First-principles data

We ran r2SCAN on wurtzite CdSe (P63mc) with In on 6.25% of the Cd sites (1.1×10²¹ cm⁻³) (periodic array of neutral dopants, at the undoped r2SCAN+rVV10 lattice, no spin-orbit coupling) (remark: the same calculation in HSE06 missed its lab check) and found that its calculated host band gap change from the same number of free electrons alone (jellium countercharge, no dopant atoms) is -0.033 eV, its blue shift of the absorption edge of the undoped host at the same electron concentration in jellium is 1.533 eV, its electron optical mass in the jellium-doped pure host at equal carrier density is 0.469 m₀ and its unscreened plasma energy Ep of the undoped host with an equal conduction-electron density on a uniform positive background is 1.80 eV. When heavily tellurium-doped AlSb (F-43m, 1.1×10²¹ dopant atoms/cm³ on 6.25% of the antimony sites) (periodic array of neutral dopants, at the undoped r2SCAN+rVV10 lattice, no spin-orbit coupling) is calculated with LAK on r2SCAN geometries (remark: the same calculation in HSE06 missed its lab check), the calculated host band gap change from the same number of free electrons alone (jellium countercharge, no dopant atoms) is -0.004 eV. We ran r2SCAN on AlAs (F-43m) with Sn on 6.25% of the Al sites (1.4×10²¹ cm⁻³) (periodic array of neutral dopants, at the undoped r2SCAN lattice, no spin-orbit coupling) (remark: the same calculation in HSE06 missed its lab check) and found that its calculated host band gap change from the same number of free electrons alone (jellium countercharge, no dopant atoms) is -0.020 eV, its electron optical mass in the jellium-doped pure host at equal carrier density is 0.438 m₀ and its unscreened plasma energy Ep of the undoped host with an equal conduction-electron density on a uniform positive background is 2.07 eV. When Sb-doped In2O3 (Ia-3, 4.8×10²⁰ cm⁻³, 1.56% of In sites substituted) (periodic array of neutral dopants, site beside 6 O, at the undoped r2SCAN lattice, no spin-orbit coupling) is calculated with LAK on r2SCAN geometries (remark: the same calculation in HSE06 missed its lab check), the calculated host band gap change from the same number of free electrons alone (jellium countercharge, no dopant atoms) is -0.005 eV, the blue shift of the absorption edge of the undoped host at the same electron concentration in jellium is 1.180 eV, the electron optical mass in the jellium-doped pure host at equal carrier density is 0.392 m₀ and the unscreened plasma energy Ep of the undoped host with an equal conduction-electron density on a uniform positive background is 1.83 eV. We ran r2SCAN on hexagonal wurtzite CdSe (P6₃mc) containing 4.9×10²⁰ Ga per cm³ on Cd sites, 2.78% of them (periodic array of neutral dopants, at the undoped r2SCAN+rVV10 lattice, no spin-orbit coupling) (remark: the same calculation in HSE06 missed its lab check) and found that its calculated host band gap change from the same number of free electrons alone (jellium countercharge, no dopant atoms) is -0.014 eV, its blue shift of the absorption edge of the undoped host at the same electron concentration in jellium is 1.230 eV, its electron optical mass in the jellium-doped pure host at equal carrier density is 0.332 m₀ and its unscreened plasma energy Ep of the undoped host with an equal conduction-electron density on a uniform positive background is 1.42 eV. We ran r2SCAN on Zn2SnO4 (P4122) doped with Ti on 3.12% of the Zn sites (7.7×10²⁰ cm⁻³) (periodic array of neutral dopants, site beside 6 O, at the undoped r2SCAN lattice, no spin-orbit coupling) (remark: the same calculation in HSE06 missed its lab check) and found that its calculated host band gap change from the same number of free electrons alone (jellium countercharge, no dopant atoms) is -0.010 eV, its blue shift of the absorption edge of the undoped host at the same electron concentration in jellium is 0.955 eV, its electron optical mass in the jellium-doped pure host at equal carrier density is 0.398 m₀ and its unscreened plasma energy Ep of the undoped host with an equal conduction-electron density on a uniform positive background is 1.63 eV. When the P-4m2 phase of InAlP2 with cadmium substituted for 6.25% of its aluminum atoms (6.8×10²⁰ dopants per cm³) (ordered alloy, periodic array of neutral dopants, at the undoped r2SCAN lattice, no spin-orbit coupling) is calculated with HSE06 on r2SCAN geometries (remark: this method missed its lab check), the calculated band-gap change ΔEg for jellium hole doping of the pure host to the same carrier concentration is -0.005 eV, the hole optical effective mass (undoped host, same hole concentration, jellium background) is 0.621 m₀ and the unscreened plasma energy of the pristine host with as many holes and a uniform compensating background charge is 1.23 eV.